Computed values

With r2SCAN, we obtain for calcium tungstate (P2/c) a smallest separation between any tungsten atom and another atom of 1.790 angstrom. With r2SCAN, we obtain for tungsten mononitride (Cm) a smallest separation between any tungsten atom and another atom of 2.077 angstrom.